PBEsol on HSE06 geometries run on α-Al2O3 (space group R-3c), defect pair of substitutional N on the O site and substitutional Si on the Al site (N(O)–Si(Al)), charge +1, spin 1/2, about C1 symmetry, nucleus: Al with 5 O at 1.86 to 1.97 Å and 1 N at 1.93 Å, 1.93 Å from the atom with the most spin (remark: the isotropic part lacks core polarization) finished: isotropic ²⁷Al HFCC = -18.2 MHz, b(²⁷Al) = (A∥ − A_iso)/2 = 1.19 MHz
r²SCAN on HSE06 geometries run on wurtzite AlN (space group P63mc), Mg on Al's site next to Y on Al's site, charge +1, spin 1, about C1 symmetry, nucleus: Al with 4 N at 1.86 to 1.90 Å, 3.66 Å from the atom with the most spin (remark: the isotropic part lacks core polarization) finished: isotropic ²⁷Al HFCC = -12.3 MHz, b(²⁷Al) = (A∥ − A_iso)/2 = 0.29 MHz
r²SCAN on HSE06 geometries run on h-BN, defect pair of substitutional Al on the B site and substitutional Be on the B site (Al(B)–Be(B)), at the measured lattice, charge 0, spin 1/2, about C1 symmetry, nucleus: Al with 4 N at 1.75 to 2.03 Å, part of the defect, 1.79 Å from the atom with the most spin (remark: the isotropic part lacks core polarization) finished: isotropic ²⁷Al HFCC = -33.9 MHz, b(²⁷Al) = (A∥ − A_iso)/2 = 4.47 MHz